Computed values

According to DFT-r2SCAN, the (100) face of Pt3YP (No. 107) (7.9 Å film) has a surface energy σ of 1.60 J/m^2.
According to MACE-MPA-0 (machine-learned potential), the (100) face of NiHfGe2 (No. 31) (3.9 Å film) (remark: doubtful) has a surface energy σ of 1.03 J/m^2.
At the r2SCAN+SOC level, the (100) surface of MgAuZn2 (I-4m2) (8.1 Å film) (remark: doubtful: it includes the strain energy of another functional's geometry) shows a surface energy σ of 1.02 J/m^2.
At the HISS level, the (010) surface of CdZn2O3 (Cc) (15.1 Å film) (remark: doubtful: it includes the strain energy of another functional's geometry) shows a surface energy σ of 0.99 J/m^2.
At the HSEsol+SOC level, the (110) face of GaRuMg (No. 107) (6.7 Å film) (remark: doubtful: it includes the strain energy of another functional's geometry) shows a surface energy σ of 1.76 J/m^2.
At the DFT (LDA) level, the (100) surface of Ru3Ir (Imm2) (4.1 Å film) (remark: doubtful: it includes the strain energy of another functional's geometry) shows a surface energy σ of 4.02 J/m^2.
At the DFT-PBEsol level, the (10-11) face of Ru2SrO6 (No. 162) (13.5 Å film) shows a surface energy σ of 0.69 J/m^2.
At the DFT-PBEsol level, the (10-10) face of Cu2AgPd3 (No. 164) (4.7 Å film) shows a surface energy σ of 1.81 J/m^2.